Simulation summary

PET-MAD-S 1.6 (machine-learned potential) predicts that WNbO<sub>4</sub> (space group Cmmm) (+4.5% biaxial strain in the (001) plane, other dimensions held) has a strain energy per atom of 84.86 meV/atom and an average in-plane stress (tensile positive) of 24.46 GPa.